With ωB97M-V//r2SCAN+rVV10, we obtain for C2H6 adsorbed on hydroxylated wurtzite ZnO(0001) with 5.6 bridging OH per nm² (molecular adsorption, coverage 0.92 nm⁻²) (remark: not checked against measurements; the slab has an unscreened polarization field) an adsorption energy (negative if bound) of -0.35 eV.

With RPBE-D3//r2SCAN+rVV10, we obtain for O3 on fluorinated MgO(111) exposing 13.1 bridging F per 100 Å² (molecular adsorption, coverage 1.09 nm⁻²) (remark: not checked against measurements) an adsorption energy (negative if bound) of -0.12 eV.

Calculations on RhCp(CO)2 adsorbed on Rh(111) precovered with 7.6 CO per nm² (simulation cell of 1.57 nm² in the surface plane) with rev-vdW-DF2 (remark: this method missed its lab check on clean surfaces) yield an adsorption energy (negative if bound) of -2.80 eV.

With r2SCAN+rVV10, we obtain for SiH3(NMe2) adsorbed on bare tetragonal SrTiO3(001), SrO-ended (molecular adsorption, coverage 0.83 nm⁻²) (remark: not checked against measurements; the real surface's reconstruction is left out) an adsorption energy (negative if bound) of -2.12 eV.

With r2SCAN+rVV10//rev-vdW-DF2, we obtain for H2 on the methylcyclopentadienyl-modified Ir(211) slab (initial MeCp surface density 2.2 per nm²) (simulation cell of 1.82 nm² in the surface plane) (remark: the same calculation in rev-vdW-DF2 missed its lab check on clean surfaces; it may split as it lands) an adsorption energy (negative if bound) of -0.12 eV.

Calculations on PH3 on the fully Ge–H terminated Ge(110) surface (molecular adsorption, coverage 0.74 nm⁻²) with ωB97M-V//r2SCAN+rVV10 (remark: not checked against measurements) yield an adsorption energy (negative if bound) of -0.18 eV.

With optB88-vdW//rev-vdW-DF2, we obtain for CH3 adsorbed on Si-terminated NbSi2(10-12) precovered with 5.2 I per nm² (1.53 nm² cell) (remark: the same calculation in rev-vdW-DF2 missed its lab check on clean surfaces) an adsorption energy (negative if bound) of -2.59 eV and a change in adsorption energy from the clean surface (positive if weaker) of -0.11 eV.

With rev-vdW-DF2, we obtain for RhCl3 adsorbed on Si-terminated MnP-type RhSi(011) (axes b < a < c) precovered with 20.2 Rh per nm² (1.58 nm² cell) (remark: this method missed its lab check on clean surfaces; an adsorbed state may be short-lived; it may split as it lands) an adsorption energy (negative if bound) of -6.23 eV.

With rev-vdW-DF2, we obtain for Si2H6 adsorbed on silicon-terminated IrSi(011) (lattice axes b < a < c) with a precoverage of 8.9 Cl per nm² (simulation cell of 1.57 nm² in the surface plane) (remark: this method missed its lab check on clean surfaces) an adsorption energy (negative if bound) of -0.31 eV.

Calculations on WOCl4 on Si-terminated tetragonal WSi2(112) in the presence of preadsorbed oxygen (12.1 × 10¹⁴ atoms/cm²) (simulation cell of 1.24 nm² in the surface plane) with RPBE//rev-vdW-DF2 (remark: the same calculation in rev-vdW-DF2 missed its lab check on clean surfaces; the surface itself rearranges; it may split as it lands; may include a further rebuilding of the surface) yield an adsorption energy (negative if bound) of -0.09 eV.

Calculations on Ni(iPr-dad)2 adsorbed on Ni/Si-terminated NiSi(111) precovered with 7.8 Ni per nm² (1.54 nm² cell, iPr-dad: 1,4-diisopropyl-1,4-diazabutadiene) with optB88-vdW//rev-vdW-DF2 (remark: the same calculation in rev-vdW-DF2 missed its lab check on clean surfaces) yield an adsorption energy (negative if bound) of -3.08 eV.

Calculations on SiI2* on Si-precovered Ni-terminated δ-Ni2Si(100) (cell axes ordered b < a < c, 13.4 Si per nm²) (simulation cell of 1.05 nm² in the surface plane) with rev-vdW-DF2 (remark: this method missed its lab check on clean surfaces; the surface itself rearranges) yield an adsorption energy (negative if bound) of -2.31 eV.